Simulation summary

Q: What does HSE06 give for interstitial Ga near the a-Al2O3/a-InGaZn4O7 interface (depth 1.0 Å in amorphous InGaZn4O7 measured from interface 1, bonds to 5 O in the +3 charge state and to 3 O and 1 Zn in the +1 state) (remark: one site in one model; shallow levels aren't counted; includes a wider rearrangement of the stack; the defect moves or rebonds away from this site)?
A: The stable charge across the gap of amorphous InGaZn4O7 is 3 e.